* La₂MgSr in P4mm, #99: r²SCAN permittivity at 633 nm (ε1) -10, permittivity at 633 nm (ε2) 16